DFT results

1. amorphous InGaZnO4 (cooled at 270 K/ps), Zn atom (bonded to 4 O at 1.90 to 2.11 Å) (the higher in coupling of 2 such), defect-free, quenched sample 2: r2SCAN meta-GGA (remark: such values missed their lab check; a learned potential made the glass) quadrupole coupling C_Q of ⁶⁷Zn 39.2 MHz, field-gradient asymmetry η 0.79
2. α-quartz SiO2 in P3221, No. 154, H at an interstitial site, total magnetic moment 1 μB for q = 0 and 0 μB for q = -1: HSE06 hybrid DFT (remark: one charge is never the lowest (negative U); one vibration describes it poorly; from an extrapolated curve; such barriers missed their lab check, and real ones can be far lower) classical capture barrier from the configuration-coordinate curves (hole capture at charge -1) 1.42 eV